[LDA] Co2RhAl in Pmmm, #47, (110) slab, 4.2 Å thick layer: theoretical E_gap = 0.00 eV
[PBEsol] MnNb2 in P-3m1, #164: theoretical E_gap = 0.00 eV
[PBEsol] Sn2Zn2Ba in P4/nmm, #129, (100) slab, 7.1 Å thick layer: theoretical E_gap = 0.00 eV
[HSE06@PBE] portlandite CaH2O2: theoretical E_gap = 6.12 eV